- F-terminated amorphous HfO2 (6.7 F nm⁻²), reaction F* + HfCp(NMe2)3 → NMe2* + Hf(C5H5)F(NMe2)2 (HfCp(NMe2)3 = (cyclopentadienyl)tris(dimethylamido)hafnium), A = 1.19 nm², P = 10 Pa: transition-state theory on r2SCAN+rVV10 (remark: this method missed its lab check on sticking probabilities; one patch of a glass that a learned potential made; the saddle may be that of another motion; the slab has a lower form) lg(r_net / s⁻¹) per site, competing pathways excluded, T = 150 °C -0.8, lg(r_net / s⁻¹) per site, competing pathways excluded, T = 250 °C 3.5, lg(r_net / s⁻¹) per site, competing pathways excluded, T = 350 °C 4.0, lg(r_net / s⁻¹) per site, competing pathways excluded, T = 450 °C 3.6
- TiN (100), bare, reaction [C2H5S]* + Mo(CO)6 → [C2H5S]Mo(CO)5* + CO at a full inhibitor layer of ethanethiol (bound by EtSH → C2H5S* + ½ H2; 5.0 per nm²), A = 1.78 nm², P = 10 Pa: transition-state theory on rev-vdW-DF2//r2SCAN+rVV10 (remark: not checked against measurements; an unconfirmed saddle; its electronic state is in doubt; other bonds change too; with estimated vibrations) lg(r_net / s⁻¹) per site, competing pathways excluded, T = 150 °C -18.5, lg(r_net / s⁻¹) per site, competing pathways excluded, T = 250 °C -15.3, lg(r_net / s⁻¹) per site, competing pathways excluded, T = 350 °C -13.2
- amorphous SiO2 film surface with an areal OH density of 4.1/nm², reaction O-H* + HfCl4 → O-HfCl3* + HCl at a full inhibitor layer of (dimethylamino)dimethyl(octyl)silane (bound by SiMe2(nOct)(NMe2) + H* → SiC10H23* + C2H7N; 2.8 per nm²), A = 1.45 nm², P = 10 Pa: transition-state theory on optB88-vdW//r2SCAN+rVV10 (remark: not checked against measurements; one patch of a glass that a learned potential made; the slab has a lower form; with estimated vibrations) lg(r_net / s⁻¹) per site, competing pathways excluded, T = 150 °C -19.9, lg(r_net / s⁻¹) per site, competing pathways excluded, T = 250 °C -16.3, lg(r_net / s⁻¹) per site, competing pathways excluded, T = 350 °C -13.8